According to optB88-vdW, Fr2TlIn3Cl6 (space group Amm2) has a directionally averaged hole effective mass (harmonic mean) of 0.767 m_e.